Calculated properties

formula, case, functional, remark, result
"Si(100)-(2×1), with one H on each dimer atom", "etch step (*Si)2(*SiH)SiF + HF(g) + NH3(g) → (*Si)(*SiH)SiF2 + *SiH + NH3(g) (HF breaking the Si-Si back bond, with NH3 as the proton's relay), 1.18 nm² cell", transition-state theory on ωB97M-V//r²SCAN+rVV10 with a CCSD(T) cluster correction, r2SCAN+rVV10 missed its lab check on barriers, "log10 of the rate constant of crossing the barrier in s⁻¹ (from the adsorbed state, 25 °C) -2.9; log10 of the rate constant of crossing the barrier in s⁻¹ (from the adsorbed state, 250 °C) 3.7; log10 of the rate constant of crossing the barrier in s⁻¹ (from the adsorbed state, 600 °C) 7.2"
α-cristobalite SiO2(101) with 4.9 single silanols per nm², "reaction O-H* + Si2Cl6 → O-Si(SiCl3)Cl2* + HCl (first ligand exchange; SiCl3 = trichlorosilyl), 1.63 nm² cell", transition-state theory on HSE06-D3(BJ)//r²SCAN+rVV10, r2SCAN+rVV10 missed its lab check on barriers, "log10 of the rate constant of crossing the barrier in s⁻¹ (from the adsorbed state, 300 °C) 6.0; log10 of the rate constant of crossing the barrier in s⁻¹ (from the adsorbed state, 400 °C) 6.8"